r2SCAN+rVV10 run on BiSbTe3 in P2/m, monoclinic, nanosheet, 1-layer-thick film finished: calculated E_g (direct) = 1.150 eV
DFT (PBEsol) run on intermetallic W2Mo in P-3m1, trigonal finished: V/N = 15.6 Å^3/atom